Computed values

Task: estimate the r²SCAN+rVV10 result for GaAl4As5 (I-4).
Answer: density 4.04 g/cm³, energy above competing phases 2 meV/atom and cohesive energy 3.90 eV/atom

Task: estimate the r²SCAN result for Li₂TiMoO₆ (R3).
Answer: density 4.20 g/cm³, energy above competing phases 51 meV/atom and cohesive energy 5.62 eV/atom